First-principles data

| Crystal | Space group | Case | experiment | Theory | Remark | Result |
|---|---|---|---|---|---|---|
| monoclinic P2Zn | - | - | - | r²SCAN | - | thermal expansion at 300 K (a) 7.4 ppm/K; thermal expansion at 300 K (b) 6.1 ppm/K; thermal expansion at 300 K (c) 7.5 ppm/K |
| MgO6Ru2 | P321 | at 300 K | - | r²SCAN | - | frequency below which heat is carried (50%) 78 cm-1; frequency below which heat is carried (90%) 169 cm-1 |
| BiCaO3 | R3 | - | - | r²SCAN | - | hole Frohlich coupling 6.90; mean longitudinal polar phonon 56 meV |
| CuH2O6Se2 | P2_1/c | - | - | r²SCAN | - | net moment 0.00 μB per atom |
| Ga2MgO4 | R3m | - | Ga2MgO4 (spinel, Fd-3m): refractive index = 1.88 (single crystal, at 600 nm, ellipsometry), refractive index = 2 (single crystal, at 300 nm, ellipsometry) | r²SCAN | - | refractive indices for light polarised (across c) 1.898; refractive indices for light polarised (along c) 1.861 |
| AsCuLi2 | P6_3/mmc | - | - | r2SCAN + spin-orbit coupling | The undoped crystal's own electrons and holes change the coefficient by 10 μV/K or more up to 10²¹ per cm³ at 300 K, up to 10²¹ at 600 K and up to 10²¹ at 900 K, and the second set's often at heavier doping and lower temperature too. Those values hang on the overlap, and on giving electrons and holes the same relaxation time. r2SCAN can close a real gap. HSE06 gives these bands no gap | undoped conductivity over relaxation time (a, 300 K) 110 ×10¹⁸ per Ω m s; undoped conductivity over relaxation time (a, 600 K) 110 ×10¹⁸ per Ω m s; undoped conductivity over relaxation time (a, 900 K) 120 ×10¹⁸ per Ω m s; undoped conductivity over relaxation time (c, 300 K) 45 ×10¹⁸ per Ω m s; undoped conductivity over relaxation time (c, 600 K) 46 ×10¹⁸ per Ω m s; undoped conductivity over relaxation time (c, 900 K) 48 ×10¹⁸ per Ω m s |
| As2K2LiTi | Ibam | - | - | r2SCAN+rVV10 | - | rms displacement along one axis at 298 K (K) 0.136 Å; rms displacement along one axis at 298 K (Li) 0.137 Å; rms displacement along one axis at 298 K (Ti) 0.094 Å; rms displacement along one axis at 298 K (As) 0.105 Å |
| AsO5ScSr | C2/c | at 300 K | - | r²SCAN | - | lattice thermal conductivity 2.7 W/(m K); isotopically pure lattice thermal conductivity 2.7 W/(m K); lattice thermal conductivity in 100 nm grains 2.3 W/(m K); lattice thermal diffusivity 1.2 mm²/s; isochoric heat capacity 2.28 MJ/(m³ K); heat capacity weighted anharmonic linewidth percent of frequency 3.4 |
| Cu2P7 | C2/m | conduction electrons | - | HSE06 + spin-orbit coupling | - | Seebeck coefficient at 600 K (doping 1e+18 per cm³) -599 μV/K; Seebeck coefficient at 600 K (doping 1e+19 per cm³) -402 μV/K; Seebeck coefficient at 600 K (doping 1e+20 per cm³) -215 μV/K; Seebeck coefficient at 600 K (doping 1e+21 per cm³) -68 μV/K |
| InNa5S4 | P2_1/m | - | - | r²SCAN | - | strongest infrared line 248 cm-1; strongest infrared line's intensity 381 km/mol; total infrared intensity 2302 km/mol; highest polar longitudinal frequency 342 cm-1 |
| Ba3Al2P4 | Pnma | at 300 K | - | r2SCAN+rVV10 | - | frequency below which heat is carried in 100 nm grains (50%) 41 cm-1; frequency below which heat is carried in 100 nm grains (90%) 208 cm-1 |
| Ru3Sb2Ti2 | R3m | - | - | r²SCAN | - | electron Frohlich coupling 0.332; electron polaron binding 12 meV; electron polaron mass 0.75 m_e; hole Frohlich coupling 0.307; hole polaron binding 11 meV; hole polaron mass 0.60 m_e |
| I6PaTi | P-31m | - | - | r2SCAN+U+rVV10 | - | highest phonon frequency 206 cm-1; highest longitudinal phonon frequency at gamma 204 cm-1; mean phonon frequency 91 cm-1; Debye temperature of the mean phonon frequency 175 K; widest phonon gap 11 cm-1; zero point energy 17.0 meV/atom |
| Pr2Be2GeO7 | P-421m | - | - | r²SCAN | signs depend on the cell's orientation | piezoelectric stress coefficient (e14) 0.20 C/m²; piezoelectric stress coefficient (e36) 0.23 C/m² |
| MgBe2Se3 | Cc | at 300 K | - | r²SCAN | - | frequency below which heat is carried in 100 nm grains (50%) 84 cm-1; frequency below which heat is carried in 100 nm grains (90%) 159 cm-1 |
| Bi2InO6Sc | R3 | - | - | r²SCAN | - | largest longitudinal e 4.61 C/m²; largest longitudinal d 89.0 pC/N; largest shear d 167 pC/N; size of hydrostatic d 33.4 pC/N; largest longitudinal g 125 mV m/N; largest thickness coupling k2 39.6 % |